* Cu$_2$GeHgSTe$_3$ in Cm, No. 8, (001) surface plane: r2SCAN+rVV10 surface energy γ 0.46 J m⁻²
* AlGeSr in P$\bar{6}$m2, No. 187: G0W0@r2SCAN τ$_e$ at 2 eV (G₀W₀) 4.6 fs, electron IMFP at 2 eV (G0W0) 3.8 nm, electron IMFP at 5 eV (G0W0) 1.0 nm, G0W0 quasiparticle lifetime of holes 2 eV below the Fermi level 6.2 fs, inelastic mean free path (IMFP) of 2 eV holes from G₀W₀ 2.5 nm